Benchmark for CaTaO2N (Pnma)

Band gap
- measured: 2.4 eV (optical gap, perovskite, powder, 298 K, diffuse reflectance onset)
- calculated, HSE06: 1.85 eV
- calculated, PBE: 0.82 eV
- calculated, r²SCAN: 1.10 eV